SrZnOTe (No. 36) / MACE-MPA-0+D3(BJ) (machine-learned potential) / E$_{f}$ -1.7 eV/atom
TaIrAuNi (No. 119) / optB86b-vdW / E$_{f}$ -0.3 eV/atom